Simulation summary

| formula | symmetry | system | theory | remark | result |
|---|---|---|---|---|---|
| Ca2Zr3O8 | C2/m | (100) surface, 10.5 Å film | r2SCAN | - | EA 0.43 eV |
| InCa₆O₈ | Fm3̄m, #225 | neutral In antisite on the Ca site (InCa), 30-atom host supercell, chemical potentials taken from the elemental phases | LDA | doubtful: it includes the strain energy of another functional's geometry | formation energy E_f 1.54 eV |